First-principles data

[r²SCAN+rVV10 on rescaled rev-vdW-DF2 geometries] Ag in place of one Mo atom 0.7 Å below the stepped Mo(321) surface (remark: the same calculation in rev-vdW-DF2 missed its lab check on pure metals): reaction energy ΔE for host + Ag(s) → Ag-substituted host + Mo(s) = 0.56 eV, segregation energy relative to the equivalent site 4.0 Å below the surface (negative if this site is favored) = -1.42 eV
[PBEsol ΔSCF on r²SCAN+rVV10 geometries] hydroxylated monoclinic ZrO2(-111), with 4.5 bridging OH per nm², C atom (in C2H5S; bonded to 2 H, C and S) of the adsorbed product of the step OH* + EtSH → SEt* + H2O, coverage 0.75 per nm² (remark: its lab check passed, but had no case like this; the product may have lower forms): C 1s core-electron binding energy (CEBE) from the adsorbate-free substrate's vacuum level on a scale anchored to one measured line = 289.37 eV
[LDA] wurtzite-structure AlN with 4.17% of its cation sites occupied by B, (0001) film, in-plane biaxial strain -1%, a single quasi-random Al46B2N48 configuration (remark: not checked against measurements): a = 3.036 Å, lattice constant c = 4.940 Å
[r²SCAN+rVV10] amorphous SiO2 surface with 4.1 OH groups per nm², band of the O-H stretch of OH bonded to Si (2 modes per cell) at the reacting site before the step O-H* + SiPh(OMe)3 → O-SiPh(OMe)2* + MeOH, lateral cell size 1.5 nm² (remark: such values missed their lab check in r2SCAN+rVV10; one small patch, and a learned potential made the glass): minimum harmonic wavenumber among the band's modes = 3831 cm^-1, highest harmonic normal-mode frequency within the band = 3861 cm^-1, harmonic vibrational frequency for an electric field normal to the surface = 3859 cm^-1, infrared absorption wavenumber (harmonic approx., in-plane field) = 3835 cm^-1
[vdW-DF2] SiMe3(NMe2) adsorbed on bare Ti(0001), coverage 0.84 per nm², intact (remark: the same calculation in r2SCAN+rVV10 missed its lab check; at best metastable, as a reacted form is lower in r2SCAN+rVV10): electronic adsorption energy ΔE_ads, exothermic negative = -0.85 eV
[LAK on r²SCAN geometries] reduced-density amorphous InGaZnO4 (ρ = 4.75 g cm⁻³), Zn atom (bonded to 4 O; 3.29 Å from the defect) at an O vacancy holding two H (charge 0; as two H on metals; the missing O was bonded to 2 In, 1 Ga and 1 Zn; nearest metals Zn at 2.0 Å, Ga at 2.4 Å, In at 2.5 Å, In at 2.5 Å and Ga at 3.3 Å) (remark: such values missed their lab check; a learned potential made the glass): ⁶⁷Zn quadrupole coupling C_Q (eQV_zz/h) = 32.4 MHz
[B3LYP-D4/C-PCM with no outer waters] [Ru(C2H3O2)(H2O)5]²⁺(aq), octahedral, doublet, ligand bound by 1 carboxyl O; ligand, in any protonation state: acetate: O–H bond length for the most positively charged H = 0.974 Å, E_ZPE = 471.2 kJ mol⁻¹, coordination number of Ru = 6
[harmonic transition-state theory on RPBE//rev-vdW-DF2] the reaction COOH* → COH* + O* on Pt(111): log10 kf(200 °C) in s⁻¹ = -12.7, log10 kf(300 °C) in s⁻¹ = -8.2, log10 kf(400 °C) in s⁻¹ = -5.1, log10 of the reverse rate constant in s⁻¹ at 300 °C, per site at unit coverages = -1.5
[r2SCAN] an extra La atom in hydrogenated amorphous silicon carbonitride (SiCN:H) with 39% H, mean over cells' lowest sites (remark: not checked against measurements; the glass is a bond-switching model): (3+/+) charge transition level above the VBM = 0.47 eV, (+/0) charge transition level above the VBM = 2.65 eV
[r2SCAN] additional O atom in a-Ta36Si14N50, in one cell, at the most stable site, with nearby atoms Si 1.73, Ta 2.00, Ta 2.64 Å away (remark: a learned potential made the glass): wavenumber of the lowest of three localised oxygen modes in a rigid host = 278 cm^-1, vibrational wavenumber of O in the frozen host (intermediate of three modes) = 499 cm^-1, highest of the three O vibrational frequencies with host atoms fixed = 532 cm^-1
[r²SCAN ΔSCF on r²SCAN+rVV10 geometries] amorphous HfO2 with a surface OH density of 6.7 nm⁻², Hf atom (in C8H25HfN4; bonded to 4 N, and to 2 O of the surface) of reacted Hf(NMe2)4 (turned into C8H25HfN4 (with H from the slab, on Hf and O)), adsorbed at a surface density of 0.84 × 10¹⁴ per cm² (remark: its lab check passed, but had no case like this; one small patch, and a learned potential made the glass; other products may be lower; less sure for a transition metal in a compound): Hf 4f7/2 CLS relative to the substrate component = 0.04 eV, ΔBE_initial(Hf 4f7/2) vs. substrate peak = 0.00 eV, relaxation contribution to the Hf 4f7/2 chemical shift with respect to the substrate peak = 0.04 eV
[r2SCAN] HfSiO4 in I41/amd, vacancy of Hf, in its lowest form at each charge (remark: not checked against measurements): defect relaxation volume for q = 0 = 2.5 Å³, biaxial strain coefficient of the formation energy, (001) plane, tensile strain positive, charge state q = 0 = 16 meV/%, strain derivative of the defect formation energy under uniaxial tension along [100], charge state 0 = 8 meV/%